First-principles data

According to r2SCAN+rVV10, the reaction C2H5* → C2H5(g) (desorption of a radical) at a surface In atom at the trench's edge on otherwise bare β2(2×4)-reconstructed InAs(001) surface (nothing adsorbed on one neighboring As, simulation cell of 2.96 nm²) (remark: not checked against measurements) has a desorption energy of 1.09 eV.

At the rev-vdW-DF2//r2SCAN+rVV10 level, the reaction C2H5* → C2H5(g) (desorption of a radical) at a surface In atom on otherwise uncovered (110) surface of InSb (nothing adsorbed on one neighboring Sb, simulation cell of 1.80 nm²) (remark: not checked against measurements) shows a desorption energy of 1.06 eV.

At the RPBE//r2SCAN+rVV10 level, the reaction H* → H(g) (desorption of a radical) at a surface In atom on H-precovered InN(0001) (H adatoms at 0.75 per surface atom, 1.30 nm² cell) (remark: not checked against measurements) shows a desorption energy of 2.33 eV.

At the HSE06-D3(BJ)//r2SCAN+rVV10 level, the reaction Al(CH3)2* → AlCH3* + CH3(g) (desorption of a radical) at a surface P atom on otherwise uncovered (110) surface of InP (slab model with a 1.47 nm² lateral cell) (remark: not checked against measurements) shows a desorption energy of 2.94 eV.

According to rev-vdW-DF2//r2SCAN+rVV10, the reaction SiH3* → SiH3(g) (desorption of a radical) at a surface C atom on 2×1-reconstructed diamond(001) surface, otherwise fully H-terminated (neighbouring C atom carrying H, lateral cell area 1.01 nm²) (remark: not checked against measurements) has a desorption energy of 3.58 eV.